Crystal  Case  Method  Remark  Initial-state O 1s binding-energy shift (relative to its element's mean in the defect-free film) [eV]  Initial-state O 1s binding-energy shift (relative to the same atom without the defect) [eV]
amorphous InGaZnO4 (a-InGaZnO4)  O atom (bonded to 2 Ga and 1 Zn; 3.61 Å from the defect) at interstitial H (charge -1; as a hydroxyl; nearest metals Ga at 2.2 Å, Ga at 2.5 Å, Ga at 2.7 Å, Zn at 2.8 Å and In at 3.0 Å)  r²SCAN  not checked against measurements; a learned potential made the glass; metals trap two of the electrons, and in HSE06 such forms are almost never as stable as charge +1; includes a lasting rearrangement of the glass; without the cell's charged background, about 0.2 eV higher per unit of positive charge; with the core hole its sign may differ  -0.97  -0.38